FeCo₃Al₂ [P4/mmm] by MGGAC (remark: doubtful) => DOS spin polarization near EF 31.97 %
RbGaHf2O6 [P4/mmm], at 10 GPa by SCAN => calculated energy gap 2.16 eV